Computed values

crystal, space group, system, method, calculated widest gap near the Fermi level [eV], calculated gap between filled and empty levels [eV]
Al8P3As5, Cm, "neutral As vacancy (site 1 of 5), 32-atom cell", PBE+D3(BJ), 0.351, 0.000